Simulation summary

| compound | theory | remark | result |
|---|---|---|---|
| single Nb adatom supported on a WS$_{2}$ monolayer sheet | r2SCAN+rVV10 | this method missed its lab check on metal adatoms; one such structure, met by chance | adsorption energy from the free atom, once it has entered or rearranged the surface -3.675 eV |
| the reaction CF3CO* → CCF3* + O* on Ir(100) | harmonic transition-state theory on RPBE//rev-vdW-DF2 | - | log10 of the forward rate constant in s⁻¹ (200 °C) 6.8; log10 of the forward rate constant in s⁻¹ (300 °C) 7.9; log10 of the forward rate constant in s⁻¹ (400 °C) 8.7; log10 of the backward rate constant in s⁻¹ (300 °C, per site at unit coverages) 4.9 |